Simulation summary

Q: What does PBE give for HfZrO2STe [P2_1] (remark: doubtful: it includes the strain energy of another functional's geometry)?
A: The mixing enthalpy with respect to P21 Zr2O2STe and P21 Hf2O2STe is -0.483 meV/atom.